| Compound | Symmetry | Functional | Result |
|---|---|---|---|
| tetragonal Al4Ir3PtY2 | P-4m2, #115 | r²SCAN | elastic constant (C11) 207 GPa; elastic constant (C12) 114 GPa; elastic constant (C13) 127 GPa; elastic constant (C33) 206 GPa; elastic constant (C44) 40.8 GPa; elastic constant (C66) 59.4 GPa |
| orthorhombic Er6Ni2Sn | Immm, #71 | r²SCAN | elastic constant (C44) 28.2 GPa; elastic constant (C55) 27.9 GPa; elastic constant (C66) 30.7 GPa |
| CrMnAs2 | Pnnm | r²SCAN | elastic constant (C11) 142 GPa; elastic constant (C12) 41.2 GPa; elastic constant (C13) 45.7 GPa; elastic constant (C22) 140 GPa; elastic constant (C23) 51.9 GPa; elastic constant (C33) 139 GPa |
| TiSe | P-6m2 | r²SCAN | elastic constant (C11) 193 GPa; elastic constant (C12) 71.3 GPa; elastic constant (C13) 79.1 GPa; elastic constant (C33) 284 GPa; elastic constant (C44) 121 GPa |
| tetragonal CNNi6Zn2 | P4/mmm, #123 | r²SCAN | elastic constant (C11) 382 GPa; elastic constant (C12) 132 GPa; elastic constant (C13) 132 GPa; elastic constant (C33) 381 GPa; elastic constant (C44) 45.2 GPa; elastic constant (C66) 44.7 GPa |
| C18H20CuN6O8 | P-1 | r2SCAN+rVV10 | elastic constant (C24) -4.3 GPa; elastic constant (C25) 4.8 GPa; elastic constant (C26) 0.1 GPa; elastic constant (C34) -37.6 GPa; elastic constant (C35) 30.7 GPa; elastic constant (C36) -9.6 GPa |
| thortveitite-type Lu2O7Si2 | - | r²SCAN | elastic constant (C46) 25.6 GPa |
| tetragonal CrPPd5 | P4/mmm, #123 | r²SCAN | elastic constant (C11) 236 GPa; elastic constant (C12) 167 GPa; elastic constant (C13) 120 GPa; elastic constant (C33) 256 GPa; elastic constant (C44) 56.1 GPa; elastic constant (C66) 103 GPa |